First-principles data

## gaseous GeF4(NH3)⁺, doublet, in loosely held pieces, cation of: amminetetrafluorogermanium
ωB97X-D3(BJ) results
shortest germanium–fluorine distance: 1.682 Å
r(Ge-N): 4.430 Å

## one chromium atom on an unsupported 1H-WSe2 monolayer with a pair of selenium vacancies stacked directly above one another in the two faces
HSE06+rVV10 on r2SCAN+rVV10 geometries results
remark: not checked against measurements; the top is a crossing of two electronic states; assumes that the spin changes freely
through-sheet diffusion barrier from where the atom lands: 3.18 eV